First-principles data

With SevenNet-l3i5 (machine-learned potential), we obtain for ordered Zn0.75Cd0.25O [Pm-3m, no. 221] a Hill-averaged shear modulus GH of 54.10 GPa, a Young's modulus (Voigt–Reuss–Hill average) of 145.8 GPa, a maximum phonon frequency at Γ (simulation cell) of 507.6 cm⁻¹, a VRH Poisson's ratio of 0.348, a longitudinal wave speed cL in a polycrystal of 5.801 km/s and a vt (polycrystal) of 2.803 km/s.
With LDA, we obtain for InGaSeTe [P3m1] (remark: doubtful) a Hill-averaged shear modulus GH of 16.37 GPa, a Young's modulus (Voigt–Reuss–Hill average) of 41.34 GPa, an elastic constant C11 of 73.24 GPa, an elastic constant C12 of 23.05 GPa, an elastic constant C13 of 14.39 GPa and an elastic constant C33 of 33.40 GPa.
With PET-OMat-S (machine-learned potential), we obtain for ordered In0.25Ga0.75As0.5Sb0.5 [R3m, no. 160] a Hill-averaged shear modulus GH of 28.08 GPa, a Young's modulus (Voigt–Reuss–Hill average) of 70.54 GPa, an elastic constant C11 of 89.91 GPa, an elastic constant C12 of 29.86 GPa, an elastic constant C13 of 23.91 GPa and an elastic constant C33 of 98.60 GPa.
Calculations on CoNiZr2O6 [R3] with rigid-ion Morse (force field) yield a Hill-averaged shear modulus GH of 59.65 GPa, a Young's modulus (Voigt–Reuss–Hill average) of 158.3 GPa, an elastic constant C11 of 284.8 GPa, an elastic constant C12 of 122.2 GPa, an elastic constant C13 of 90.88 GPa and an elastic constant C33 of 214.7 GPa.
Calculations on ordered In0.5Ga3Al1.5SbP6 [C2, no. 5] with PET-OMAD-S (machine-learned potential) yield a Hill-averaged shear modulus GH of 27.48 GPa, a Young's modulus (Voigt–Reuss–Hill average) of 72.04 GPa, a maximum phonon frequency at Γ (simulation cell) of 469.4 cm⁻¹, a VRH Poisson's ratio of 0.311, a longitudinal wave speed cL in a polycrystal of 5.032 km/s and a vt (polycrystal) of 2.636 km/s.
Calculations on GaAl3As4 [Pm] with r2SCAN yield a Hill-averaged shear modulus GH of 44.61 GPa, a Young's modulus (Voigt–Reuss–Hill average) of 111.8 GPa, a VRH Poisson's ratio of 0.253, an empirical Vickers hardness estimate of 6.737 GPa, a longitudinal wave speed cL in a polycrystal of 5.744 km/s and a vt (polycrystal) of 3.302 km/s.
Calculations on BeO4Zn3 [Cm, no. 8] with SevenNet-l3i5 (machine-learned potential) yield a Hill-averaged shear modulus GH of 48.98 GPa and a Young's modulus (Voigt–Reuss–Hill average) of 131.5 GPa.
With PET-OMAD-S (machine-learned potential), we obtain for HfO4W [P-1, no. 2] a Hill-averaged shear modulus GH of 100.2 GPa, a Young's modulus (Voigt–Reuss–Hill average) of 264.0 GPa, a VRH Poisson's ratio of 0.317, a longitudinal wave speed cL in a polycrystal of 5.849 km/s, a vt (polycrystal) of 3.027 km/s and a Debye temperature derived from elastic moduli of 456.6 K.